Computed values

formula	system	theory	remark	result
α-cristobalite SiO2(101) slab terminated by 4.9 single Si–OH groups per nm² of surface	etch step (*CH2)(*O)2SiF + H2O(g) → (*CH2)(*O)SiF(OH) + *OH (H2O breaking the Si-O back bond; CH2 in place of one of the site's O neighbours), 1.63 nm² supercell	HSE06-D3(BJ)//r2SCAN+rVV10 with a ωB97M-V cluster correction	r2SCAN+rVV10 missed its lab check on barriers; a higher saddle may lie on the way	activation energy from the adsorbed state 1.78 eV; energy of the transition state with respect to the infinitely separated reactants 1.16 eV; reverse barrier 1.17 eV
clean Si(001)-(2×1) surface with rebonded SB step edges	reaction SiH3CH3(g) → SiH2CH3* + H* (dissociative adsorption) at the two atoms of the upper terrace's last dimer (bare Si and bare Si), surface cell area 4.73 nm²	r2SCAN+rVV10	this method missed its lab check on barriers; a structure isn't fully relaxed; the steps were kept buckled, though a level form with spins is lower in some methods	activation energy from the adsorbed state 0.21 eV; overall energy barrier (largest rise from any state to a later one) 0.21 eV